Computed values

1. HfTa2C3 (space group P-3m1), neutral Ta-on-Hf antisite, 24-atom cell: r²SCAN mean outward shift of the defect site's first shell of neighbours -0.029 Å, largest shift of a host atom 0.030 Å
2. Cu2As (space group P4/nmm), (001) surface, 5.9 Å film: PBE work function 4.99 eV
3. NbMoSe2Te2 (space group #187), neutral tellurium on the selenium site, 24-atom cell, from the pure elements: PET-OMAD-S (machine-learned potential) (remark: doubtful: it includes the strain energy of another functional's geometry) defect formation energy 0.67 eV
4. TlGaAlP3 (space group #44): vdW-DF-cx theoretical smallest direct gap 0.656 eV
5. delafossite CuInO2 (space group R-3m), Sn substituting for In, 1 in 7: MACE-MPA-0 (machine-learned potential) substitution energy 0.07 eV
6. Co2PdNi2 (space group #107): MACE-MPA-0 (machine-learned potential) energy of formation 0.05 eV/atom
7. MgCdZn6O8 (space group #44): PBEsol mean electron mass 0.18 m_e
8. orthorhombic CaF2, neutral missing fluorine atom (3-fold site), 24-atom cell: PBE theoretical widest gap near the Fermi level 5.448 eV, theoretical gap between filled and empty levels 0.757 eV; vs measured: undoped CaF2 (fluorite, Fm-3m): band gap = 12.0 eV
9. Ca2CuO2Cl2(100) (space group #139), 7.6 Å film: AM05 work function 4.82 eV
10. Al4B4P5N3 (space group #44): r²SCAN theoretical band gap 0.00 eV
11. CoPtGeSi (space group #4): PBE density of states within about 0.2 eV of the Fermi level 0.395 states/eV per atom
12. tetragonal WSi2(100) (space group #139), 6.5 Å film: MACE-MPA-0 (machine-learned potential) surface energy 2.72 J/m2
13. WVO4 (space group Cmmm), (100) surface, 9.9 Å film: PBEsol (remark: not the ground state) theoretical band gap 0.00 eV
14. In2PSb (space group R3m): SevenNet-l3i5 (machine-learned potential) shear modulus (Hill average) 18.90 GPa, Young's modulus (Hill average) 49.48 GPa, elastic constant C11 68.25 GPa, elastic constant C12 29.94 GPa, elastic constant C13 27.97 GPa, elastic constant C33 80.48 GPa
15. alpha-Bi2Se3, sheet, 2 layers: HSE06 electron affinity 4.98 eV
16. In3GaSe4 (space group P21/m), sheet, 1 layer: LDA (remark: doubtful) electron affinity 4.55 eV
17. zinc-blende HgTe(110), 13.8 Å film: PBE (remark: doubtful: it includes the strain energy of another functional's geometry) surface energy 0.12 J/m2
18. MnZnO2 (space group #1), neutral missing zinc atom (site 1 of 2), 32-atom cell: PBE mean outward shift of the defect site's first shell of neighbours 0.355 Å, largest shift of a host atom 0.548 Å
19. LaYPt4Si4 (space group Cmmm): PBE density of states within about 0.4 eV of the Fermi level 0.353 states/eV per atom
20. BaHfO2S (space group #99), neutral missing oxygen atom, 30-atom cell, from the pure elements: r²SCAN (remark: doubtful: it includes the strain energy of another functional's geometry) defect formation energy 6.98 eV
21. Nb2CN(100) (space group #44), 6.0 Å film: PBE surface energy 2.64 J/m2
22. AuCuSn2, (10-10) film, about 7 Å thick, with In for the outermost Sn: r²SCAN theoretical band gap 0.00 eV
23. La3YO6 (space group #156): PBEsol lattice constant a 3.844 Å, lattice constant c 11.94 Å
24. SnGe3Se4 (space group #11), sheet, 2 layers: rev-vdW-DF2 ionization energy 4.83 eV
25. 2H-WTe2, sheet, 3 layers: HSEsol ionization energy 5.05 eV
26. 4H-ZnS(10-10), 13.3 Å film: PBE electron affinity 3.99 eV; vs measured: ZnS (zincblende, F-43m): electron affinity = 3.9 eV
27. Sn2GeSi(010) (space group #8), 8.2 Å film: revPBE surface energy 0.45 J/m2
28. GaAl2As3(010) (space group #44), 12.1 Å film: HSE06@PBE electron affinity 3.84 eV
29. Cd3ZnSe3S (space group #6): PBE theoretical band gap 0.67 eV
30. Ti2WSi6 (space group #21): r²SCAN density 6.029 g/cm³, mean distance to the nearest neighbour 2.535 Å, lattice constant a 4.689 Å, lattice constant b 8.119 Å, lattice constant c 6.484 Å, mean distance from Si to its 10 nearest neighbours 2.642 Å
31. PbZnS2(010) (space group #8), 7.6 Å film: PW91 (remark: doubtful: the cells may differ in a second way, such as a distortion that only some of them made, so their differences needn't come from the stated change) ionization energy 5.28 eV
32. α-GeTe (space group R3m), (11-20) surface, 4.2 Å film: PBE electron affinity 4.07 eV; vs measured: GeTe (R3m): electron affinity = 4.2 eV (2e+20 carriers per cm³, from Al-Al2O3-GeTe junction, tunnelling)